DFT results

| formula | symmetry | method | result |
|---|---|---|---|
| ScCu4P2 | P42/mnm | r²SCAN | first-neighbor distance r(Cu–P) 2.27 Å; first-neighbor distance r(Sc–P) 2.79 Å |
| PrNiGe2 | Cmcm | r²SCAN | first-neighbor distance r(Ni–Ge) 2.34 Å; first-neighbor distance r(Pr–Ge) 3.18 Å |
| Cs2Cu2CrTe4 | C2/m | r²SCAN+rVV10 | first-neighbor distance r(Cu–Te) 2.60 Å; first-neighbor distance r(Cr–Te) 2.78 Å; first-neighbor distance r(Cs–Te) 3.73 Å |
| La4AuGeO | Cmcm | r²SCAN | first-neighbor distance r(La–O) 2.44 Å; first-neighbor distance r(La–Au) 2.93 Å; first-neighbor distance r(La–Ge) 3.00 Å |